Calculated properties

β-V2O5, +1.2% strain applied along the [100] axis
functional: rVV10
total energy per atom referenced to zero strain: 0.732 meV per atom
uniaxial stress (tension positive): 1.620 GPa

HfCu2 (space group P6/mmm, No. 191), (0001) plane strained biaxially by +2.25%, remaining dimensions unchanged
functional: PET-OMat-S (machine-learned potential)
total energy per atom referenced to zero strain: 13.71 meV per atom
average in-plane stress (tensile positive): 6.095 GPa

In4Al2PSb5 (space group P3m1, No. 156), biaxially strained by +1.5% in the (0001) plane
functional: r2SCAN+SOC
total energy per atom referenced to zero strain: 4.546 meV per atom
average in-plane stress (tensile positive): 1.503 GPa

YbHgSn (space group P6_3mc, No. 186), biaxially strained by -1% in the (0001) plane
functional: DFT-PBEsol
total energy per atom referenced to zero strain: 2.138 meV per atom
average in-plane stress (tensile positive): -1.411 GPa